Computed values

Task: estimate the diffusion Monte Carlo on cohesion (with LDA's fixed nodes, against r2SCAN) result for CaHPO4 [P1].
Answer: cohesive energy correction ΔE_coh from diffusion quantum Monte Carlo -0.05 eV/atom